crystal	space group	case	method	remark	result
Ag2MgSiSe4	I-42m, No. 121	-	r2SCAN+rVV10	-	distance to the next valence band 0.00 eV
VRuIr	Cmcm, No. 63	-	DFT (r2SCAN)	-	formation energy -0.32 eV/atom
Mg3NiIn	C2/m, No. 12	-	DFT (r2SCAN)	-	colour CIELAB (L*) 86; colour CIELAB (a*) 0.00; colour CIELAB (b*) -1; colour CIELAB (C*) 1
Al4GeS7	Pmn21	-	r2SCAN shifted to the HSE06 gap	-	onset of direct absorption at 1 per μm 3.78 eV; calculated onset above band gap 0.13 eV; onset of direct absorption at 10 per μm 3.95 eV; direct absorption at 589 nm 0.00 per μm; efficiency of an ideal solar cell 0.5 μm thick by direct absorption 0.4 %
rhombohedral barium bismuthate	-	-	DFT (r2SCAN)	-	hole mass (in the ab plane) 0.66 m_e; hole mass (along c) 0.71 m_e
C8H5NiS3Se2	P21, No. 4	-	r2SCAN+rVV10 shifted to the HSE06 gap	-	calculated onset above band gap 0.03 eV; onset of direct absorption at 10 per μm 1.50 eV; efficiency of an ideal solar cell 0.5 μm thick by direct absorption 27.2 %
Y5Ru4Pt	P4/mmm, No. 123	-	DFT (r2SCAN)	-	interband ε2 (0.5 eV) 50; interband ε2 (0.75 eV) 25; interband ε2 (1 eV) 19; interband ε2 (1.25 eV) 20; interband ε2 (1.5 eV) 17; interband ε2 (2 eV) 12
CrAu6Zn2	P-1, No. 2	-	DFT (r2SCAN)	-	formation energy -0.13 eV/atom
Cu(SeO2)2(AsF6)2	C2, No. 5	-	DFT (r2SCAN)	-	electron density of states mass 11 m_e; effective density of conduction states at 300 K 9.3e+20 per cm³; distance to the next conduction band of its spin 0.18 eV; distance to the conduction bottom of the other spin 0.91 eV; hole density of states mass 13 m_e; effective density of valence states at 300 K 1.2e+21 per cm³
Ba3Fe2O5Br2	I213	-	r2SCAN+U	-	bulk modulus 68 GPa
YNiCuSn	F-43m	-	DFT (r2SCAN)	-	absorption of a small sphere in water (400 to 700 nm) 17 μm²/μm³; absorption of a small sphere in water (700 to 1350 nm) 4.2 μm²/μm³
Mg5HfIn6	Immm, No. 71	-	DFT (r2SCAN)	-	wavelength (dip in reflectance) 570 nm; reflectance (dip in reflectance) 68 %
CsReH2Cl8	P-1	-	r2SCAN+rVV10 shifted to the HSE06 gap	-	refractive index at 589 nm (at 15° from b) 1.65; refractive index at 589 nm (at 12° from a) 2.07; refractive index at 589 nm (at 42° from c) 2.19
Au2RuF8	P-1, No. 2	-	r2SCAN+rVV10	-	calculated band gap 0.00 eV
Ag6AuGa	P4/mmm, No. 123	-	DFT (r2SCAN)	-	elastic constant (C11) 148 GPa; elastic constant (C12) 73.5 GPa; elastic constant (C13) 98.9 GPa; elastic constant (C33) 124 GPa; elastic constant (C44) 41.6 GPa; elastic constant (C66) 15.8 GPa
Sr3RhTi2O9	P4/mmm, No. 123	-	DFT (r2SCAN)	-	nearest neighbours (Ti–O) 1.93 Å; nearest neighbours (Rh–O) 1.96 Å; nearest neighbours (Sr–O) 2.76 Å
Mg3AuAl3Ge2	P-62m, No. 189	-	DFT (r2SCAN)	metallic, and in good metals electrons carry most of the heat	bulk over shear modulus 1.75; longitudinal sound speed 5.35 km/s; transverse sound speed 3.05 km/s; mean sound speed 3.39 km/s; Debye temperature 385 K; minimum lattice thermal conductivity 0.93 W/(m K)
Hf6ZnSn2	P-62m, No. 189	-	DFT (r2SCAN)	-	states at Fermi level with spin-orbit coupling 0.70 per eV per atom
KSb3O4Br2	Amm2, No. 38	-	DFT (r2SCAN)	-	distance to the next valence band 0.28 eV
Zr5Ru4Al	P4/mmm, No. 123	-	DFT (r2SCAN)	-	states at the Fermi level per eV per atom of its element (Zr 4d) 0.48; states at the Fermi level per eV per atom of its element (Ru 4d) 0.44; states at the Fermi level per eV per atom of its element (Al 3p) 0.10
TaFeB4	P6/mmm, No. 191	-	DFT (r2SCAN)	-	nearest neighbours (B–B) 1.76 Å; nearest neighbours (Fe–B) 2.33 Å; nearest neighbours (Ta–B) 2.43 Å
InO(OH)	Pmn21	-	r2SCAN shifted to the HSE06 gap	-	onset of direct absorption at 1 per μm 3.65 eV; calculated onset above band gap 0.12 eV; onset of direct absorption at 10 per μm 4.84 eV; direct absorption at 589 nm 0.00 per μm; efficiency of an ideal solar cell 0.5 μm thick by direct absorption 0.7 %
PtSc7Cl12	R-3	-	DFT (r2SCAN)	-	mean electron effective mass 4.70 m_e
AcCoRhO6	P312	-	r2SCAN+U	-	nearest neighbours (Co–O) 1.88 Å; nearest neighbours (Rh–O) 1.93 Å; nearest neighbours (Ac–O) 2.50 Å
ScRu4Ga3	Pmmm, No. 47	-	DFT (r2SCAN)	-	volume 14.2 Å³/atom
LaAlMoO6	P312, No. 149	-	DFT (r2SCAN)	-	electrons per atom (filled shells, La 5d) 1.0; band centre from the valence band top (filled shells, La 5d) -2.58 eV; electrons per atom (filled shells, La 4f) 0.2; band centre from the valence band top (filled shells, La 4f) -1.41 eV; electrons per atom (filled shells, Al 3p) 0.6; band centre from the valence band top (filled shells, Al 3p) -3.52 eV
Tl3TiOF5	P1, No. 1	-	DFT (r2SCAN)	-	hole mass (at 12° from a) 1.1 m_e; hole mass (at 13° from [1−1−1]) 1.9 m_e; hole mass (at 8° from [01−1]) 9.3 m_e
Cs3Sc2PuS6	C2/m, No. 12	-	r2SCAN+rVV10	-	energy above hull 12 meV/atom; cohesive energy 4.73 eV/atom; density 4.74 g/cm³; formation energy with spin-orbit coupling -1.977 eV/atom
Ni3Al9Si	P63/mmc, No. 194	-	DFT (r2SCAN)	-	electrons per atom (filled shells, Ni 3d) 8.9; band centre from the Fermi level (filled shells, Ni 3d) -3.02 eV; electrons per atom (filled shells, Al 3p) 2.2; band centre from the Fermi level (filled shells, Al 3p) -4.89 eV; electrons per atom (filled shells, Si 3p) 3.0; band centre from the Fermi level (filled shells, Si 3p) -5.27 eV
V4GeC2Sb	P-6m2, No. 187	Sb-121 Mossbauer data	DFT (r2SCAN)	-	isomer shift against InSb (Sb) -0.09 mm/s; quadrupole coupling (Sb) 11.13 mm/s; field gradient Vzz (Sb) -25.4 ×10²¹ V/m²; field gradient's asymmetry (Sb) 0.00
Cs5TlCl6	C2/m, No. 12	-	r2SCAN + spin-orbit coupling	-	valence spin splitting 0.00 meV; valence spin splitting coefficient α 0.00 eV Å; conduction spin splitting 0.00 meV; conduction spin splitting coefficient α 0.00 eV Å
Sr2Rh7P6	P-421m, No. 113	-	DFT (r2SCAN)	-	electrons per atom (filled shells, Rh 4d) 8.4; band centre from the Fermi level (filled shells, Rh 4d) -3.28 eV; electrons per atom (filled shells, P 3p) 3.5; band centre from the Fermi level (filled shells, P 3p) -4.76 eV